crystal, symmetry, system, method, remark, "vertical transition energy for radiative electron capture, initial charge state +4 [eV]"
monoclinic HfO2, P21/c, "interstitial Ru, net spin 2 μB at charge +4 and 1 μB at charge +3", DFT-r2SCAN, an unsure charge correction; such energies were too low in their lab check, 3.29